First-principles data

[HSE06 on r²SCAN geometries] low-density amorphous structure of InGaZnO4 at 4.75 grams per cubic centimetre, In atom (neighbours O at 2.05, 2.13, 2.13, 2.15 and 2.20 Å; nearest metal Zn at 2.92 Å; 4.19 Å from the defect) at an O vacancy (charge +1; the missing O was bonded to 2 In, 1 Ga and 1 Zn; nearest metals Ga at 2.1 Å, In at 2.1 Å, Zn at 2.6 Å, In at 2.6 Å and Zn at 3.5 Å) (remark: a learned potential made the glass; this form is never the stable one in HSE06): local s spin magnetization inside the PAW sphere = 0.003 electrons, p-orbital spin population in the atom's PAW sphere = 0.000 electrons, d-projected spin population within the atomic PAW sphere = 0.000 electrons